According to r2SCAN+rVV10, orthorhombic Sb$_{2}$Se$_{3}$(100) (space group Pnma, orthorhombic) (top layer Se, then Sb) has an outward displacement of the outermost Se atoms relative to the slab centre of 0.09 Å.
According to r2SCAN with HSE06 band edges, interstitial Y in yttrium cobalt oxide YCoO$_{3}$ (space group Pnma, orthorhombic) (in equilibrium with the competing phases the host would decompose into) (remark: further charges may be stable) has an energy of defect formation with the Fermi level at the gap centre of 8.43 eV.
At the HSE06 level, a substitutional C impurity at the O site in monoclinic RbTaO$_{3}$ (lattice site 4i, frac. coords [0.12, 0, 0.45]) shows a trap level E$_{t}$ − E$_{v}$ (+4/+3) of 1.97 eV, a trap depth E$_{c}$ − E$_{t}$ (+4/+3) of 3.16 eV, a trap level E$_{t}$ − E$_{v}$ (+3/+2) of 2.90 eV, a trap depth E$_{c}$ − E$_{t}$ (+3/+2) of 2.23 eV, a trap level E$_{t}$ − E$_{v}$ (+2/+1) of 3.02 eV and a trap depth E$_{c}$ − E$_{t}$ (+2/+1) of 2.11 eV.
At the r2SCAN with HSE06 band edges level, interstitial Tm in thulium silver selenide TmAgSe$_{2}$ (space group P2$_{1}$2$_{1}$2$_{1}$, orthorhombic) (under the most favorable growth conditions for the defect) (remark: From another starting structure this defect rearranged the whole cell, so a lower form exists, its energies are upper limits, and its levels may be wrong) shows an energy of defect formation with the Fermi level at the gap centre of 3.42 eV.
According to r2SCAN+rVV10 with HSE06 band edges, a Cu-on-Ga antisite defect in CuGa$_{3}$As$_{2}$Te$_{2}$ (space group P-4m2, tetragonal) (1d site at (0, 0, 0.5), at the chemical potential limit giving the lowest defect formation energy) (remark: further charges may be stable) has a formation energy E$_{f}$ of the defect with charge 0 for a Fermi level at the top of the valence band of 0.85 eV, a formation energy E$_{f}$ of the defect with charge -1 for a Fermi level at the top of the valence band of 0.88 eV and a formation energy E$_{f}$ of the defect with charge -2 for a Fermi level at the top of the valence band of 1.02 eV.
At the r²SCAN level, a random solid solution of Pd$_{1-x}$Al$_{x}$ (x = 0.746) (space group Fm-3m, cubic) shows an average Pd–Pd nearest-neighbor distance of 2.92 Å, an average Pd–Al nearest-neighbor distance of 2.72 Å and an average Al–Al nearest-neighbor distance of 2.81 Å.
At the r2SCAN+U+rVV10 level, MnPtCl6 (space group C2) shows a formation energy of -1.0 eV per atom.
According to r2SCAN with HSE06 band edges, H in an interstitial position in ringwoodite (Mg$_{2}$SiO$_{4}$) (under the most favorable growth conditions for the defect) has a formation energy E$_{f}$ of the defect with charge +1 for a Fermi level at the top of the valence band of -1.55 eV, a formation energy E$_{f}$ of the defect with charge 0 for a Fermi level at the top of the valence band of 4.25 eV and a formation energy E$_{f}$ of the defect with charge -1 for a Fermi level at the top of the valence band of 8.23 eV.
At the r2SCAN+rVV10 with HSE06 band edges level, a S monovacancy in AgInSeS (space group I2$_{1}$2$_{1}$2$_{1}$, orthorhombic) (remark: further charges may be stable) shows a trap level E$_{t}$ − E$_{v}$ (+2/0) of 0.28 eV and a trap depth E$_{c}$ − E$_{t}$ (+2/0) of 0.95 eV.
According to r2SCAN with HSE06 band edges, interstitial Ge in SrGeO$_{3}$ (space group P-1, triclinic) (under the most favorable growth conditions for the defect) (remark: further charges may be stable) has a formation energy E$_{f}$ of the defect with charge +4 for a Fermi level at the top of the valence band of -6.78 eV, a formation energy E$_{f}$ of the defect with charge +3 for a Fermi level at the top of the valence band of -5.02 eV, a formation energy E$_{f}$ of the defect with charge +2 for a Fermi level at the top of the valence band of -3.40 eV, a formation energy E$_{f}$ of the defect with charge +1 for a Fermi level at the top of the valence band of 0.75 eV and a formation energy E$_{f}$ of the defect with charge 0 for a Fermi level at the top of the valence band of 3.60 eV.
At the r²SCAN level, fluorite PuO$_{2}$(331) (top layer O, then Pu, from the bulk band edges) shows an electron affinity (EA) of 3.5 eV.
At the r2SCAN+U level, delafossite CoPdO$_{2}$(10-11) (top layer a half-occupied layer of Pd, then O) shows a direction-averaged surface stress (tensile positive) of 1.5 N/m.